formula, symmetry, case, measured, functional, remark, result
rock-salt ScN, Fm-3m, -, Debye temperature 721 K, optB88-vdW, -, Poisson's ratio (Hill average) 0.190; longitudinal speed of sound in a polycrystal 9.933 km/s; transverse speed of sound in a polycrystal 6.143 km/s; elastic Debye temperature 895.4 K
SnGeBi₄S₈, -, atomically thin sheet, -, DFT-r2SCAN, doubtful: so small a gap may close between the k-points, computed band gap 0.03 eV
cubic InAs, "Pa-3, cubic", -, "InAs (F-43m): longitudinal speed of sound 4.28 km/s, transverse speed of sound 2.35 km/s; InAs (sphalerite, F-43m): Vickers hardness 3.3 GPa; InAs (zinc blende, F-43m): Debye temperature 247 K", DFT-r2SCAN, -, Vickers hardness (empirical estimate) 4.689 GPa; longitudinal speed of sound in a polycrystal 4.021 km/s; transverse speed of sound in a polycrystal 2.268 km/s; elastic Debye temperature 253.2 K
rhombohedral In₅Cl₉, "R-3c, rhombohedral", external pressure of 3 GPa, -, revTPSS, -, computed smallest direct gap 2.434 eV